{"formula": "ordered Ga0.75Al0.25N(010)", "sg": "Cm, #8", "case": "4.7 Å film", "xc": "r2SCAN meta-GGA", "E_vac − E_CBM [eV]": 3.88}